crystal	symmetry	method	volume [Å³/atom]
monoclinic C$_{14}$H$_{10}$FNO$_2$	P2$_1$	r2SCAN+rVV10	9.2